DFT results

We ran MACE-MPA-0 (machine-learned potential) on ordered Cd0.875Zn0.125Se0.125Te0.875 (space group R3m, #160) (+2% biaxial strain in the (0001) plane) and found that its strain-induced change in total energy is 5.556 meV atom⁻¹ and its direction-averaged in-plane stress σ_ip (positive for tension) is 1.241 GPa.

We ran PET-OMAD-S (machine-learned potential) on Sn5SSe3Te (space group I4mm) (+2% uniaxial strain along [001]) and found that its cell volume per atom is 27.4 Å^3/atom.

When Al4NAs3 (space group Pmm2) is calculated with DFT (PBEsol), the near-Fermi-level density of states (DOS, window half-width ≈ 0.2 eV) is 0.046 states/eV per atom.

When CsOsF6 (space group R-3m, #166) is calculated with SevenNet-0 (machine-learned potential) (remark: without LO-TO splitting), the maximum zone-center phonon frequency (no LO-TO splitting) is 617 cm⁻¹.

When ordered Mg0.5Hg0.25Zn0.25S (space group P3m1, #156) is calculated with DFT (PBEsol), the heat of formation is -0.93 eV atom⁻¹.

When TiRhCoZn (space group F-43m) is calculated with DFT (PBEsol) (remark: without LO-TO splitting), the maximum zone-center phonon frequency (no LO-TO splitting) is 250 cm⁻¹.

We ran PBE0 on HfSnO4 (space group P-4m2, #115) and found that its calculated min. direct gap is 4.249 eV.

When CoCu4In3 (space group P3m1, #156) is calculated with r2SCAN meta-GGA, the heat of formation is 0.32 eV atom⁻¹.